Computed values

NiMnFeTe3 (P21/m)
functional: r2SCAN+rVV10
calculated band gap: 0.00 eV

Mn2V13 (P-1, no. 2)
functional: DFT-r2SCAN
log moment slope with log volume: 22.0
hydrostatic bulk modulus: 151 GPa